compound & space group & system & method & remark & result \\
\hline
Au3Cu4 & Fmmm & - & MS-B86bl & - & N(E) within ~0.4 eV of E_F 0.291 states/eV per atom \\
SrTi2O5 & No. 5 & - & HSE06 hybrid DFT & - & unit cell dimension a 16.67 Å; unit-cell parameter b 3.852 Å; unit-cell parameter c 9.307 Å \\
Mn2Fe3Al4 & No. 164 & - & PET-OMat-S (machine-learned potential) & - & G_H 38.37 GPa; modulus of elasticity (Hill average) 103.4 GPa; c11 233.5 GPa; c12 82.20 GPa; c13 35.34 GPa; c33 245.4 GPa \\
(100)-oriented K2CdSnS4 surface & No. 5 & 7.1 Å thick layer & r2SCAN meta-GGA & - & electron affinity (EA) 3.55 eV \\
Co5Sn7 & No. 107 & Ru on the Co site (Ru_Co) (9-fold site), 1 out of 15 & r2SCAN meta-GGA & - & N(E) within ~0.4 eV of E_F 0.591 states/eV per atom \\
BaBiSbB2O7 & R3 & - & AM05 & doubtful: it includes the strain energy of another functional's geometry & ΔH_f -2.03 eV atom⁻¹ \\
Zr2TiPt4Si4 & No. 71 & - & PET-OMat-S (machine-learned potential) & - & transverse wave speed c_T in a polycrystalline solid 2.716 km s⁻¹; Θ_D (elastic) 357.1 K \\
(0001)-oriented Pt3Zn2 surface & No. 166 & 10.6 Å thick layer & r2SCAN meta-GGA & - & surface energy 1.13 J m⁻² \\
ScSbTe & No. 139 & neutral N interstitial (N_i), 30-atom supercell, referenced to the pure elements & r2SCAN meta-GGA & doubtful & E_form 1.49 eV \\
(10-10)-oriented Mg2IrAl3 surface & No. 194 & 4.5 Å thick layer & HSE06 hybrid DFT & - & N(E) within ~0.2 eV of E_F 0.433 states/eV per atom \\
ScHfIrPd & No. 216 & neutral antisite Hf on the Ir sublattice (Hf_Ir), 32-atom supercell, referenced to the pure elements & rev-vdW-DF2 & doubtful: it includes the strain energy of another functional's geometry & E_form 3.25 eV \\
La4Pt4MgIn & No. 83 & - & HSE06 hybrid DFT & doubtful: it includes the strain energy of another functional's geometry & energy of mixing ΔE_mix (reference states: La2Pt2In and La2Pt2Mg, both in space group P4/mbm) -2.067 meV/atom \\
Y4Al5Zn & No. 38 & - & PET-MAD-S 1.6 (machine-learned potential) & - & transverse wave speed c_T in a polycrystalline solid 3.169 km s⁻¹; Θ_D (elastic) 370.1 K \\
(100)-oriented Pt4Ni3Ga surface & No. 139 & 5.8 Å thick layer & PBEsol+DMFT & - & maximum long-time d-shell magnetic moment in the paramagnetic phase 0.675 μB; highest instantaneous on-site magnetic moment of the d electrons 1.070 μB; QP mass enhancement 2.211 \\
VAl2Cl8 & No. 15 & neutral Al-site vacancy (v_Al), 44-atom supercell, referenced to the pure elements & r2SCAN+D3(BJ) & - & E_form 4.57 eV \\
In4Al4AsP5Sb2 & P1 & - & HSE06 hybrid DFT & - & theoretical E_gap 0.97 eV \\
BaMgSeSO8 & No. 146 & - & MACE-MPA-0 (machine-learned potential) & - & volume 13.9 Å³ per atom \\
tantalum disilicide (TaSi2) & No. 153 & Au on the Si site (Au_Si), 1 out of 18 & r2SCAN+D3(BJ) & - & substitution energy 1.67 eV \\
NiAuSnSb & P3m1 & Cd substituting for Sn, 1 in 9 & HSE06 hybrid DFT & - & N(E) within ~0.4 eV of E_F 0.311 states/eV per atom \\
(0001)-oriented V4Mo surface & No. 166 & 17.4 Å thick layer & GGA-PBEsol & - & work function 3.88 eV \\
Pd3NiGe4 & No. 6 & As on the Ge site (As_Ge) (next to 2 Ge, 2 Ni and 4 Pd), 1 out of 16 & r2SCAN+SOC & - & N(E) within ~0.4 eV of E_F 0.307 states/eV per atom \\
(100)-oriented Mg4NiO5 surface & No. 12 & 12.8 Å thick layer & HISS & - & highest spin magnetic moment among all atomic sites 1.758 μB \\
manganese monogermanide (MnGe) & No. 191 & (10-10) surface, 11.6 Å thick layer & HISS & - & total magnetic moment per atom 1.85 μB per atom \\
(001)-oriented Sc5S2 surface & No. 15 & 12.4 Å thick layer & r2SCAN meta-GGA & - & ⟨d_NN⟩ 2.585 Å; slab thickness between the outermost nuclei 11.25 Å; minimum interatomic distance 2.534 Å \\